We ran LDA on HfCu4Cd (F-43m) and found that its volume per atom is 13.4 Å³/atom. When tetragonal HfMgRh4Zn2 (P4/mmm) (P4/mmm order with 33% unlike pairs) is calculated with PBEsol, the volume per atom is 14.3 Å³/atom.